Calculated properties

harmonic transition-state theory on rev-vdW-DF2 predicts that the formation of CHCHCHCC* and CH* from CHCHCHCCCH* on (10-11)-oriented hexagonal MoSi2 with a terminating Si layer (remark: this method missed its lab check on barriers) has a log10 of the forward rate constant in s⁻¹ (200 °C) of -3.0, a log10 of the forward rate constant in s⁻¹ (300 °C) of -0.1 and a log10 of the forward rate constant in s⁻¹ (400 °C) of 2.0.
r2SCAN on r2SCAN+rVV10 geometries gives the reaction Al-O + H2 → Al-H + H-O of one molecule with one Al-O bond in amorphous HfAl2O5 (at one 1.73 Å bond picked for a low product, with the attacked Al bonded to 4 O, and the leaving O to 3 Al at angles of 116° and 125° to the bond) (remark: barely checked against measurements; a learned potential made the glass; probably about 0.2 eV too low, to judge by coupled cluster on molecules; the search is unsure in glasses with a metal; the attacked bond doesn't fully break) a transition-state energy (relative to the free gas and the empty glass) of 1.57 eV and an activation barrier (from the molecule's lowest state beside the bond) of 0.97 eV.
HSE06 on r2SCAN geometries predicts that an In atom (bonded to 6 O; 3.60 Å from the defect) at an O vacancy holding one H (charge +1; as H on metal; the missing O was bonded to 4 In; nearest metals In at 1.9 Å, In at 2.2 Å, In at 2.2 Å, In at 2.7 Å and In at 3.4 Å) in amorphous In2O3 (remark: such values missed their lab check, which had only other elements; a learned potential made the glass) has a quadrupole coupling C_Q of ¹¹⁵In of 316 MHz.
r2SCAN ΔSCF predicts that a Zn atom (neighbours O at 1.91, 1.99 and 2.07 Å; H at 1.62 Å; nearest metal Zn at 2.74 Å; 1.62 Å from the defect) at interstitial H (charge -1; as H on metal; nearest metals Zn at 1.6 Å, Zn at 1.7 Å, Zn at 2.0 Å, Zn at 2.6 Å and Zn at 3.4 Å) in indium zinc oxide (amorphous, 1 In per 3 Zn) (remark: not checked against measurements; a learned potential made the glass; usually not the lowest form at this charge; without the cell's charged background, about 0.2 eV higher per unit of positive charge) has a core-level Zn 2p binding-energy shift (relative to its element's mean in the defect-free film) of -0.08 eV.
transition-state theory on r2SCAN+rVV10 predicts that the etch step (*N)2(*NH)Si(CH3) + HCl(g) → (*N)2(*NH)SiCl + CH4(g) (HCl replacing CH3) on (0001) face of beta-Si3N4 carrying 6.0 NH2 and 6.0 NH groups per square nanometer (simulation cell of 1.50 nm²) (remark: this method missed its lab check on barriers; a higher saddle may lie on the way; the saddle may be that of another motion) has a log10 of the rate of crossing the barrier in s⁻¹ (from the gas at 1 Torr, per free site, 250 °C) of -6.2 and a log10 of the rate of crossing the barrier in s⁻¹ (from the gas at 1 Torr, per free site, 600 °C) of -2.1.
RPBE//rev-vdW-DF2 gives the reaction Al(CH3)2Cl* → Al(CH3)Cl* + CH3* on Al/Co-terminated CoAl(110) precovered with 3.3 PF3 per nm² (0.91 nm² cell) (remark: an adsorbate has partly split; the reactant is unbound in this method, so this means little) an activation barrier from the adsorbed reactant of 0.16 eV.
hybrid DFT (HSE06) predicts that O on C's site next to Ti on Si's site in 4H-SiC (P63mc) (4H polytype, charge +1, spin 1/2, on the hexagonal site of C and the quasi-cubic site of Si, about Cs symmetry, nucleus: Ti with 3 C at 2.00 to 2.14 Å and 1 O at 2.13 Å, part of the defect and with the most spin) (remark: transition-metal guests' couplings missed their lab check; much of the isotropic part may be the PAW potential's error; the orbital term is left out, and may be large) has an isotropic ⁴⁷Ti hyperfine coupling a of 36.0 MHz.
ωB97M-V//ωB97X-D3(BJ) gives the gas-phase ion-pair formation e⁻ + WCl5(NHtBu) → WCl4(NHtBu)⁺ + Cl⁻ + e⁻ (remark: not checked against measurements) a thermochemical threshold energy at 0 K of 6.25 eV.
r2SCAN+rVV10 predicts that the ligand transfer F* + SiCl(CH3)3 → Cl* + SiF(CH3)3, which hands Cl to a top Zr atom (originally bonded to 5 F and 3 O) on ZrO2(-111) (monoclinic, fluorinated surface, 18.0 F/nm²) (surface area of 1.33 nm² per cell) (remark: the starting site has a lower form; the surface is metastable, as it has a lower form) has a Cl-Zr distance at the transition state (a bond that the reaction forms) of 2.63 Å, a Si-F distance at the transition state (a bond that the reaction forms) of 1.94 Å, a Si-Cl distance at the transition state (a bond that the reaction breaks) of 2.57 Å, a F-Zr distance at the transition state (a bond that the reaction breaks) of 2.06 Å and a lower bound on the transition state's imaginary frequency of 151 cm-1.
hybrid DFT (HSE06) predicts that an N vacancy near the interface of Si3N4 on Si(111) (0.8 Å into the amorphous Si3N4 from interface 1, at a site bonded to 3 Si, Fermi level at the VBM of Si, against N2 molecules) (remark: one site in one model; not checked against measurements) has a formation energy (charge +1) of 2.34 eV, a formation energy (charge 0) of 3.69 eV and a formation energy (charge -1) of 4.67 eV.
optB88-vdW//rev-vdW-DF2 predicts that (CH3)3CNH2* → (CH3)3CNH* + H* on Mo(110) precovered with 10.7 F/nm² (in-plane cell area 1.12 nm²) (remark: the same calculation in rev-vdW-DF2 missed its lab check on clean surfaces' barriers; the layer has a lower arrangement that the search missed; the layer rearranges into a higher form than its reference, and a lower one may exist) has an energy of the transition state less that on the clean surface, both relative to the gas of 0.07 eV.
binary-encounter-Bethe (BEB) theory on G0W0 levels//ωB97X-D3(BJ) predicts that gaseous P(OMe)3 (name: trimethoxyphosphine) (remark: not checked against measurements) has an electron-impact ionization rate coefficient (Maxwellian electrons, kT = 2 eV) of 3.3e-16 m³/s, an electron-impact ionization rate coefficient (Maxwellian electrons, kT = 3 eV) of 2.8e-15 m³/s, an electron-impact ionization rate coefficient (Maxwellian electrons, kT = 5 eV) of 1.9e-14 m³/s and an electron-impact ionization rate coefficient (Maxwellian electrons, kT = 10 eV) of 1.1e-13 m³/s.
r2SCAN-D4//ωB97X-D3(BJ) gives the gas-phase protolysis of bis(ethylene)(cyclopentadienyl)rhodium(I) with PH3 to Rh(C2H4)2(PH2) + CpH (remark: the same calculation in ωB97M-V missed its lab check on transition metals' reaction enthalpies) a reaction enthalpy at 298 K of 103.8 kJ/mol.
r2SCAN+rVV10 predicts that HfCp(NMe2)3 adsorbed on θ-TaN(0001), with a full layer of NH in the places of the next N (intact molecule, surface coverage 1.12 nm^-2) (remark: an idealized termination) has a net Bader charge on the adsorbate of 0.00 e and a work function change on adsorption of -0.02 eV.
binary-encounter-Bethe (BEB) theory on G0W0 levels//ωB97X-D3(BJ) predicts that gaseous H3PO3 (name: phosphonic acid) (remark: this method missed its lab check) has a peak total electron-impact ionization cross section of 8.44 Å².
DFT (r2SCAN) gives an O atom (bonded to 3 Ga at 1.88 to 1.94 Å) in gallium zinc oxide (amorphous, 5 Ga per 1 Zn) (quenched sample no. 3, free of defects) (remark: such values missed their lab check; a learned potential made the glass) a quadrupole coupling C_Q of ¹⁷O of 5.49 MHz and a field-gradient asymmetry η of 0.12.
DFT (r2SCAN) gives a Ga atom (neighbours O at 1.88, 1.89, 1.91, 1.92 and 2.15 Å; nearest metal Ga at 2.96 Å) in indium gallium oxide (amorphous, 2 In per 1 Ga) (quenched sample no. 7, free of defects) (remark: not checked against measurements; a learned potential made the glass) an initial-state Ga 1s binding-energy shift (relative to its element's mean in the defect-free film) of -0.42 eV.
r2SCAN+rVV10 gives a ferroelectric Pca2_1 Hf0.5Zr0.5O2(001) film sandwiched between N-terminated TiN(111) electrodes under short-circuit conditions (8 cation planes thick, ordered alloy, rock-salt TiN strained to fit the film, abrupt single-domain model, polarization counted from cubic fluorite, with 1 O added for each outermost cation at its top interface) (remark: not checked against measurements; an electrode reconstructed) an energy difference between the polarities (polarized up minus down) of -0.13 J/m² and a voltage on the top electrode that makes both polarities equally stable (to first order) of 0.12 V.
r2SCAN+rVV10 gives the ligand transfer F* + BF2Cl → Cl* + BF3, which hands Cl to a top Hf atom (originally bonded to 6 F) on (100) HfF4 (surface area of 1.52 nm² per cell) a length of the new Cl-Hf bond in the product of 2.30 Å.
CCSD(T) with measured sublimation enthalpies and rev-vdW-DF2's formation energy of the solid gives the reaction 2 Ru(Me-amd)2(CO)2(g) + Si3H8(g) → Ru2Si3(s) + 4 CH3NCCH2(g) + 4 HCN(g) + 4 CO(g) + 10 H2(g) (Me-amd: N,N'-dimethylacetamidinate) a reaction enthalpy at 298 K of 10.04 eV.
DD-r2SCAN predicts that the Mo_C defect in C (Fd-3m, No. 227) (minimum-energy configuration at every charge state) has a relaxation volume (charge 0) of 14.3 Å³, a slope of the formation energy with tensile biaxial strain in the (001) plane (charge 0) of -745 meV/% and a slope of the formation energy with tensile strain under uniaxial stress along [110] (charge 0) of -369 meV/%.
DFT (r2SCAN) predicts that iridium interstitial in amorphous TiSi2O6 (total cell charge 0, mean over cells of the lowest-energy site) (remark: a learned potential made the glass) has a Bader charge of Ir of 0.10 e and a net spin moment of 1 μB.
r2SCAN on r2SCAN+rVV10 geometries gives 2H-MoS2 (P63/mmc) with Re on 3.12% of the Mo sites (5.8×10²⁰ cm⁻³) (bulk layered crystal, periodic array of neutral dopants, at the undoped r2SCAN+rVV10 lattice, no spin-orbit coupling) (remark: not checked against measurements) an energy of the conduction valley at K relative to the band edge (undoped host) of 0.064 eV and a change on doping in the energy of the conduction valley at K relative to the band edge of -0.018 eV.
PBEsol on HSE06 geometries predicts that Mg on Hf's site next to W on Hf's site in HfZrO4 (Pc) (polar orthorhombic phase, Hf and Zr in alternate (001) planes, charge +1, spin 1/2, about C1 symmetry, nucleus: O with 2 Zr at 2.06 to 2.18 Å, 1 Hf at 2.07 Å and 1 Mg at 2.38 Å, 2.81 Å from the atom with the most spin) has an isotropic ¹⁷O hyperfine coupling a of -2.94 MHz, an axial ¹⁷O hyperfine coupling b (A∥ = a + 2b) of -5.17 MHz, a quadrupole coupling eQVzz/h of ¹⁷O of -1.32 MHz and a net spin on the atom (in its Voronoi cell) of 0.031 electrons.
rev-vdW-DF2 predicts that the cleavage reaction H2O2(a) → 2 OH(a) on the CH2CHCH2-covered Ir(111) facet (2.9 CH2CHCH2 per square nanometre) (in-plane cell area 1.03 nm²) has a O-O distance in the transition state (breaking bond) of 1.63 Å, a magnitude of the transition state's imaginary frequency (rigid slab) of 319 cm-1, a net Bader charge on the adsorbate in the transition state of -0.18 e and a zero-point correction to the forward barrier of -0.04 eV.
r2SCAN on HSE06 geometries predicts that the Pd_Ga defect in zinc-blende GaAs (F-43m, No. 216) (charge -1, spin 1, about C3v symmetry, nucleus: As with 4 Ga at 2.45 to 2.47 Å, 6.18 Å from the atom with the most spin, mean of 6 alike) (remark: the ground state is unsure; sensitive to the k-mesh) has a net spin on the atom (in its Voronoi cell) of 0.033 electrons.
hybrid DFT (HSE06) gives the Pb_Ti defect in tetragonal BaTiO3 (remark: the perfect host is probably unstable at 0 K; spin-orbit coupling matters here, and is left out; the host's gap is unsure) a transition level above valence band (0/-2) of 2.49 eV and a transition level below conduction band (0/-2) of 0.86 eV.
DFT (r2SCAN) predicts that Mn at the Mo(110)/Ru(0001) coincidence interface (1.05 nm² of interface per solute atom, supercell with 15:16 surface cells, rotation angle 24.7°, in-plane strains in Ru of 3% and 0.9%) (remark: not checked against measurements; an idealized interface, with no sites tried inside the Ru) has a free-surface segregation energy from a substitutional site in bulk Mo (negative if bound) (solute on the Mo fracture surface) of -0.61 eV.
hybrid DFT (HSE06) gives substitutional C on an O site with added H near the amorphous HfO2/amorphous InGaZnO4 interface (distance from interface 2 into the amorphous InGaZnO4: 1.0 Å) (remark: one site in one model; a metastable level; the glass itself may hold the carrier; the passivant doesn't stay bonded at the defect; includes a wider rearrangement of the stack; this method missed its lab check) a transition level above valence band of amorphous InGaZnO4 (+4/+3) of 2.55 eV.
B3LYP-D4/C-PCM gives the aqueous cleavage of the Si-H bond of Si(SiH3)(OH)2-H (a cluster model of silicon) by acid hydrolysis with H3O⁺ (3 further explicit waters, etchant at 1 mol/L, direct path with no adduct) (remark: this method missed its lab check; probably too high, as the hydronium must stay beside the bond) a Gibbs energy rise at 25 °C (between the two points that set ωB97M-V's barrier) of 119.8 kJ/mol.
DFT (r2SCAN) predicts that a Zn atom (bonded to 5 O at 2.04 to 2.18 Å) in indium zinc oxide (amorphous, 1 In per 1 Zn) (quenched sample no. 5, free of defects) (remark: such values missed their lab check; a learned potential made the glass) has a quadrupole coupling C_Q of ⁶⁷Zn of -10.4 MHz and a field-gradient asymmetry η of 0.68.
HSE06 (relaxed in HSE06) + transition-state theory with r2SCAN prefactors predicts that F occupying the oxygen site in a-InGaZnO4 (mean across sites) (remark: a learned potential made the glass; not checked against measurements; a lower hop is often missed; one hop doesn't show how mobile it is) has a log10 of the lowest-barrier hop's rate per second (charge +1, F moves to another place, at 100 °C) of -10.9, a log10 of the lowest-barrier hop's rate per second (charge +1, F moves to another place, at 250 °C) of -3.9 and a log10 of the lowest-barrier hop's rate per second (charge +1, F moves to another place, at 400 °C) of -0.1.